Formula  System  Theory  Remark  Result
TiO2:Sr (rutile, 1 Sr_Ti + 1 V_O in 16 f.u.)  most stable of the configurations tested, unstressed, monoclinic Cm, axes as in ideal rutile with a ≤ b  r2SCAN+rVV10  not checked against measurements; the rutile cell is partly reconstructed; the rutile cell can't hold a distortion that may lower it; undoped rutile TiO2 comes out much too soft; includes local shifts around the defects  mean polar displacement of Ti along a 0.000 Å; mean polar displacement of Ti along b 0.000 Å; mean polar displacement of Ti along c 0.050 Å
gadolinium-doped TiO2 anatase (2 Gd in place of titanium and 1 vacant oxygen site in 16 formula units)  lowest-energy configuration found, zero stress, space group P1, axes of the ideal anatase cell with a ≤ b  r2SCAN+rVV10  not checked against measurements; the anatase cell is probably only metastable; includes local shifts around the defects  mean polar displacement of Ti along a 0.010 Å; mean polar displacement of Ti along b 0.009 Å; mean polar displacement of Ti along c 0.038 Å
anatase-phase TiO2 in which silicon replaces 1 of the titanium atoms in 8 formula units  (101) film at +2% biaxial strain, space group Cm, the ideal anatase cell's axes  PBEsol  not checked against measurements; includes local shifts around the defects  mean polar displacement of Ti along a 0.004 Å; mean polar displacement of Ti along b 0.000 Å; mean polar displacement of Ti along c 0.010 Å; ionic polarization from formal charges 1.6 μC/cm²
perovskite SrTiO3/CaTiO3 (111) superlattice  cation planes per layer: 1 and 3 alternating, stress: 0, space group: P21, axes: pseudocubic, a ≤ b ≤ c  LDA  not checked against measurements; functionals disagree on how polar it is; omits the quantum motion that keeps real SrTiO3 non-polar  mean polar displacement of Ti along a 0.000 Å; mean polar displacement of Ti along b 0.013 Å; mean polar displacement of Ti along c 0.013 Å
Er-doped rutile TiO2 with 1 Er replacing Ti and 1 interstitial H per 8 formula units  lowest-energy arrangement identified, zero stress, space group P1, ideal rutile cell setting with a ≤ b  LDA  not checked against measurements; undoped rutile TiO2 comes out much too soft; includes local shifts around the defects  mean polar displacement of Ti along a 0.063 Å; mean polar displacement of Ti along b 0.037 Å; mean polar displacement of Ti along c 0.009 Å; ionic polarization from formal charges 13.2 μC/cm²
anatase TiO2 with 1 Be for Ti and 2 Ta for Ti in 16 formula units  lowest arrangement found, stress-free, space group P1, the ideal anatase cell's axes a ≤ b  r2SCAN+rVV10  not checked against measurements; includes local shifts around the defects  mean polar displacement of Ti along a 0.013 Å; mean polar displacement of Ti along b 0.001 Å; mean polar displacement of Ti along c 0.010 Å
Hf-substituted perovskite SrTiO3 (3 Hf on Ti sites per 8 formula units)  SG P1, 1 SQS cell, unstressed, pc axes a ≤ b ≤ c  r2SCAN+rVV10  not checked against measurements; omits the quantum motion that keeps real SrTiO3 non-polar; includes local shifts around the defects  mean polar displacement of Ti along a 0.068 Å; mean polar displacement of Ti along b 0.068 Å; mean polar displacement of Ti along c 0.041 Å
TiO2:Nd (rutile, 2 Nd_Ti + 1 V_O in 8 f.u.)  lowest-energy arrangement identified, zero stress, space group P1, ideal rutile cell setting with a ≤ b  PBEsol  not checked against measurements; the rutile cell is partly reconstructed; undoped rutile TiO2 comes out much too soft; includes local shifts around the defects  mean polar displacement of Ti along a 0.032 Å; mean polar displacement of Ti along b 0.044 Å; mean polar displacement of Ti along c 0.020 Å; ionic polarization from formal charges 6.1 μC/cm²
r-TiO2 (rutile phase)  (101) film at +1% biaxial strain, space group P1, the ideal rutile cell's axes  PBEsol  not checked against measurements; its symmetry isn't settled; undoped rutile TiO2 comes out much too soft  mean polar displacement of Ti along a 0.000 Å; mean polar displacement of Ti along b 0.000 Å; mean polar displacement of Ti along c 0.000 Å; ionic polarization from formal charges 0.1 μC/cm²
RP Ca3Ti2O7  cell and ions fully relaxed at 0 GPa, Cmc2₁, Ruddlesden-Popper prototype axes ordered a ≤ b  r2SCAN+rVV10  not checked against measurements  mean polar displacement of Ti along a 0.038 Å; mean polar displacement of Ti along b 0.038 Å; mean polar displacement of Ti along c 0.000 Å
(Bi, Na) co-doped SrTiO3 perovskite (1 Bi and 1 Na on Sr sites per 4 f.u.)  Pm-symmetry configuration, lowest in energy of those found, stress σ = 0, pseudocubic directions with c ≥ b ≥ a  PBEsol  not checked against measurements; omits the quantum motion that keeps real SrTiO3 non-polar; includes local shifts around the defects  mean polar displacement of Ti along a 0.025 Å; mean polar displacement of Ti along b 0.000 Å; mean polar displacement of Ti along c 0.201 Å
perovskite-type CaTiO3  (001) film clamped to the lattice of SrRuO3, space group Pmn21, pseudocubic axes a ≤ b  LDA  not checked against measurements  mean polar displacement of Ti along a 0.095 Å; mean polar displacement of Ti along b 0.095 Å; mean polar displacement of Ti along c 0.000 Å